Compound; Symmetry; Method; Single-crystal elastic constant C44 [GPa]; Polycrystalline Poisson's ratio ν (Hill average); Longitudinal wave velocity of the polycrystalline aggregate [km s⁻¹]; Polycrystalline transverse sound velocity [km s⁻¹]; θ_D from elastic constants [K]
Hg2Zn3Se2Te3; R3m; DFT-PBEsol; 17.14; 0.328; 3.387; 1.713; 187.8